Computed values

Compound; Case; Method; Remark; Result
α-cristobalite SiO2(101) with 4.9 single silanols per nm²; reaction O-H* + RuCpEt(CO)2 → O-Ru(C5H5)(CO)2* + C2H6 (first ligand exchange), 1.63 nm² cell; RPBE//r2SCAN+rVV10; not checked against measurements; "binding energy before reaction (negative if bound) 0.26 eV; ΔE_rxn from the separated reactants to the separated products -0.16 eV; energy change from the separated reactants to the separated products, at the energetically preferred site found -0.07 eV; pre-desorption reaction energy, from separated reactants to adsorbed products 0.12 eV; energy needed to release the adsorbed product into the gas phase -0.28 eV"
Si(111) with one F bonded to every outermost Si atom; etch step (*Si)3Si• + CF4(g) → (*Si)3SiF + CF3(g) (the dangling bond taking F from CF4), in-plane supercell area: 1.15 nm2; rev-vdW-DF2//r2SCAN+rVV10; not checked against measurements; "initial-state adsorption energy E_ads (negative values indicate binding) -0.13 eV; ΔE_rxn (separated reactants → separated products) -0.17 eV; energy of the adsorbed product state with respect to the separated reactants -0.30 eV; energy of the desorbed gaseous product relative to its adsorbed state 0.13 eV"